Computed values

With PBEsol ΔSCF on r2SCAN+rVV10 geometries, we obtain for a surface C atom (bonded to 3 H, and to C of the adsorbate; 0.5 Å above the adsorbate-free surface's top heavy atom) beside reacted CO (turned into C2H3O (with CH3 from the slab, on Si)) on (101) face of alpha-cristobalite (SiO₂) bearing 4.9 silicon-bonded CH₃ groups per square nanometer (adsorption density 0.61 nm⁻²) (remark: its lab check passed, but had no case like this; other products may be lower) a core-level C 1s binding energy (from the vacuum level of the adsorbate-free surface, calibrated to one measured line) of 289.88 eV.
Calculations on a C atom (bonded to 2 N, and to O of the surface) of intact adsorbed 1,3-dimethylimidazol-2-ylidene on 0.25 ML O(hcp)/Ru(0001)-(2×2) (adsorption density 0.99 nm⁻²) with RPBE ΔSCF on r2SCAN+rVV10 geometries (remark: its lab check passed, but had no case like this; a bond of the surface opens) yield a core-level C 1s binding energy (from the Fermi level, calibrated to one measured line) of 287.66 eV.
Calculations on a C atom (bonded to 3 H and C) of intact adsorbed Si(nPr)Cl3 on Al₂O₃ (amorphous, 7.2 surface OH per nm²) (adsorption density 0.90 nm⁻²) with HSE06 ΔSCF on r2SCAN+rVV10 geometries (remark: its lab check passed, but had no case like this; one small patch, and a learned potential made the glass; the surface is metastable, as it has a lower form; at best metastable, as a reacted form is lower; a bond of the surface opens) yield a core-level C 1s binding energy (from the vacuum level of the adsorbate-free surface, calibrated to one measured line) of 289.79 eV.
With r2SCAN ΔSCF on r2SCAN+rVV10 geometries, we obtain for a C atom (in C7H11HfN; bonded to 3 H and N; one of 2 alike) of the adsorbed product of the step O-H* + O-Hf(C5H5)(NMe2)2* → (O)2Hf(C5H5)(NMe2)* + HNMe2 (earlier: HfCp(NMe2)3 binds at O-H and loses NMe2 as HNMe2) on (1̄11)-oriented monoclinic HfO₂ after surface hydroxylation (2.3 × 10¹⁴ terminal and 2.3 × 10¹⁴ bridging OH groups/cm²) (adsorption density 0.76 nm⁻²) (remark: its lab check passed, but had no case like this; the product may have lower forms) a core-level C 1s binding energy (from the vacuum level of the adsorbate-free surface, calibrated to one measured line) of 290.37 eV.